DFT results

| Crystal | Case | Theory | Remark | Result |
|---|---|---|---|---|
| a-In–Ga–Zn–O with cation ratio In:Ga:Zn = 2:1:2 | In atom (bonded to 6 O at 2.10 to 2.35 Å), defect-free, quenched sample 4 | HSE06 on r²SCAN geometries | such values missed their lab check, which had only other elements; a learned potential made the glass | quadrupole coupling C_Q of ¹¹⁵In 184 MHz |
| am-InGaZnO4 | In atom (bonded to 6 O; to 5 O without the defect; 2.84 Å from the defect) at interstitial H (charge -1; as a hydroxyl; nearest metals Ga at 2.4 Å, Ga at 2.5 Å, Ga at 2.7 Å, In at 2.8 Å and Ga at 2.9 Å) | r2SCAN | such values missed their lab check, which had only other elements; a learned potential made the glass; it may ionize in a larger cell; metals trap two of the electrons, and in HSE06 such forms are almost never as stable as charge +1 | quadrupole coupling C_Q of ¹¹⁵In -200 MHz; field-gradient asymmetry η 0.39 |